First-principles data

LAK on r²SCAN geometries run on amorphous mixed oxide of indium, gallium and zinc in the atomic proportions 3:1:2, O atom (neighbours Zn at 2.06 Å (which has 4 O), In at 2.09 Å (6 O), In at 2.12 Å (5 O); 2.38 Å from the defect) at interstitial H (charge 0; as H on metal; nearest metals Zn at 1.7 Å, Zn at 1.9 Å, Zn at 2.7 Å, In at 3.0 Å and Zn at 3.1 Å) (remark: a learned potential made the glass; the structure isn't a minimum in HSE06; this form is never the stable one in HSE06) finished: isotropic ¹⁷O hyperfine coupling = -61.0 MHz, principal ¹⁷O hyperfine value (smallest in size) = -40.0 MHz, principal ¹⁷O hyperfine value (middle in size) = -40.0 MHz, principal ¹⁷O hyperfine value (largest in size) = -102 MHz
DD-r²SCAN run on bixbyite In2O3 [Ia-3, No. 206], molybdenum incorporated on the indium sublattice, 6-fold O-coordinated In site, mean distance 2.19 Å, total magnetic moment 1 μB for q = +2 and 2 μB for q = +1, metastable configuration for q = +2 (remark: such barriers missed their lab check, and real ones can be far lower) finished: Marcus capture barrier (electron capture at charge +2) = 0.00 eV
DFT (r2SCAN) run on indium gallium zinc oxide InGaZnO4 [P2/m, No. 10], defect pair of an oxygen self-interstitial and aluminum incorporated on the gallium sublattice, q = 0 defect on the O lattice site whose nearest neighbours are 1 Ga (1.94 Å) and 3 In (2.21–2.23 Å), Ga/Zn row-ordered structure finished: Bader charge of O (one atom 0.9 Å from the defect's centre) = -0.80 e, Bader charge of O (one atom 1.8 Å from the defect's centre) = -0.70 e, Bader charge of O (one atom 1.9 Å from the defect's centre) = -1.40 e, Bader charge of O (mean over 2 atoms 2.1 Å from the defect's centre) = -1.42 e, Bader charge of O (one atom 2.8 Å from the defect's centre) = -1.41 e, Bader charge of In (one atom 3.0 Å from the defect's centre) = 1.95 e
PBE0-D3(BJ) on r²SCAN+rVV10 geometries run on Si40C44H60 model of a-SiC:H at 42 at% H, reaction Si-H + H2O → Si-OH + H2 of one molecule with one Si-H bond, at one 1.49 Å bond selected for a low transition-state energy, attacked Si coordinated by H (1.49 Å) and three C (1.86, 1.90 and 1.92 Å), leaving H by 1 Si (remark: not checked against measurements; the glass is a bond-switching model) finished: energy of the molecule beside the bond before it reacts (relative to the free gas and the empty glass) = -0.37 eV
ωB97M-V//r²SCAN+rVV10 run on H-terminated Si(001)-(2×1) with rebonded SB steps, reaction SiCl2(g) + H* → SiHCl2* (insertion in a surface bond) at a surface Si atom that is rebonded to a step, in-plane supercell area 4.73 nm² (remark: not checked against measurements) finished: adsorption energy before reaction (negative if bound) = -0.65 eV, reaction energy (from the separated reactants to the product) = -1.87 eV
r²SCAN + Boltzmann transport with a constant mean free path run on LuIrSi [Pnma], r2SCAN structure, axes b < a < c (remark: this method missed its lab check; the mean Hall coefficient's sign depends on the scattering that is assumed; the bands' parts of the mean Hall coefficient nearly cancel, so unequal scattering could change even its sign) finished: ordinary weak-field Hall coefficient at 295 K (negative if electron-like) (field along a) = 4.11 ×10⁻¹⁰ m³/C, ordinary weak-field Hall coefficient at 295 K (negative if electron-like) (field along b) = 1.23 ×10⁻¹⁰ m³/C, ordinary weak-field Hall coefficient at 295 K (negative if electron-like) (field along c) = -10.8 ×10⁻¹⁰ m³/C, ordinary weak-field Hall coefficient at 295 K (negative if electron-like) (averaged over directions) = -1.81 ×10⁻¹⁰ m³/C
HSE06-D3(BJ)//r²SCAN+rVV10 run on amorphous Al2O3 with 7.2 OH per nm², MoOCl4 adsorbed on a full inhibitor layer of butylphosphonic acid (bound by BuPO3H2 + OH* → PC4H10O3* + H2O; 5.4 per nm²), less one molecule per cell,, 1.11 nm² cell (remark: not checked against measurements; includes a rearrangement of the surface; one patch of a glass that a learned potential made; the reference layer relaxed to a lower form; the slab has a lower form) finished: molecular adsorption energy (negative if bound) = -1.03 eV
rev-vdW-DF2 run on Zn(C2H5)F adsorbed on W(110) (remark: this method missed its lab check; an adsorbate has partly split) finished: adsorption energy (negative if bound) = -2.07 eV, formation energy (against Zn(s), CH4(g), HF(g) and H2(g)) = -0.31 eV
PBEsol on HSE06 geometries run on zircon (ZrSiO4), zirconium vacancy, charge +1, spin 1/2, about C1 symmetry, nucleus: Zr with 8 O at 2.09 to 2.30 Å, 4.21 Å from the atom with the most spin (remark: the state is in doubt; the isotropic part is numerically unsure by about 3 MHz; the isotropic part lacks core polarization) finished: isotropic ⁹¹Zr hyperfine coupling a = 0.90 MHz
r²SCAN-D4//ωB97X-D3(BJ) run on gaseous MoMeF2, name: difluoro(methyl)molybdenum (remark: not checked against measurements) finished: vertical ionization energy = 8.62 eV, adiabatic ionization energy = 8.30 eV, vertical electron affinity = 0.60 eV, adiabatic electron affinity = 0.98 eV, anion vertical detachment energy = 1.82 eV
DFT (PBEsol) run on polar orthorhombic Hf0.5Zr0.5O2 (space group 29) with a cation-site Ti fraction of 6.25%, (111) film with εxx = εyy = +2% in the film plane, one quasirandom Hf15Zr15Ti2O64 supercell, monodomain, index 1 for the long axis, index 3 for the polarization direction relative to fluorite (remark: not checked against measurements) finished: elastic constant C11 = 243 GPa, elastic constant C22 = 350 GPa, elastic constant C33 = 353 GPa, elastic constant C23 = 105 GPa, elastic constant C13 = 59 GPa, elastic constant C12 = 81 GPa
r²SCAN-D4//PBE0-D3(BJ) run on gas-phase reaction SbH2(OiPr) → SbH2(OH) + propene (remark: not checked against measurements) finished: activation enthalpy at 298 K (one step) = 222.7 kJ/mol